Computed values

Compound  Symmetry  Case  Functional  ΔEf [eV]
tetragonal Mg5Sc3 intermetallic  I4/mmm  neutral point defect V(Mg) (next to 8 Mg), 32-atom host supercell, Mg-rich regime  PET-OMAD-S (machine-learned potential)  1.21